Simulation summary

| Compound | Symmetry | Case | Theory | Electron affinity [eV] |
|---|---|---|---|---|
| SrAl2O(BO3)2 | R-3c | (01-18) surface, top layer O, then Al, from the bulk band edges | r²SCAN | 2.16 |